DFT results

With r²SCAN, we obtain for gadolinium substituting for niobium in Nb3S4 [P63/m] (1 in 12) an energy of substitution of -1.2 eV. Calculations on a 2D sheet of RhTeCl [C2/m] (2 layers) with r2SCAN+D3(BJ) yield an E_vac − E_VBM of 5.6 eV. Calculations on a 2D sheet of Bi2Te3-type indium(III) telluride (1 layer) with optB88-vdW yield an electron work function of 5.5 eV. Calculations on Mg2Hg2Zn3CdS8 [Pm] with PBE0 (remark: doubtful: it includes the strain energy of another functional's geometry) yield an energy relative to the composition-weighted average of MgHgZn2S4 and MgHgCd2S4 in their R3m forms of 2.483 meV per atom.